Simulation summary

Crystal, System, Method, Remark, Result
benzene adsorbed on β-Si3N4(0001) with 6.0 NH2 and 6.0 NH per nm², "coverage 0.67 per nm², intact", rev-vdW-DF2//r2SCAN+rVV10, not checked against measurements, binding energy to the surface (negative if bound) -0.31 eV
"Hf(MeCp)2Me(OMe) adsorbed on Mo(110), with half a layer of O in threefold hollows (2×1)", "coverage 0.55 per nm², reacted: split into HfC13H17O (on Mo and O) and CH3 (on Mo), 1 Hf-C bond opened", vdW-DF2, not checked against measurements; other products may be lower, energy change on reactive adsorption of the gas-phase molecule (negative if exothermic) -1.54 eV